Calculations on tetragonal manganese platinum oxide (Mn$_{3}$Pt$_{34}$O$_{40}$) in I4/mmm with r2SCAN+U yield a formation enthalpy of 0.0 eV per atom. With r2SCAN, we obtain for CsCl-type ScIr a ρ(300 K) of 3 μΩ cm. With r2SCAN, we obtain for the hcp nickel (10-10) surface in P6$_{3}$/mmc a work function of 4.7 eV. As measured, Ni (Fm-3m) has a work function of 5 eV (approximate value, photoelectric). With r2SCAN, we obtain for monoclinic Sc$_{2}$GeTe$_{4}$ in C2/m a formation enthalpy of -1.0 eV per atom.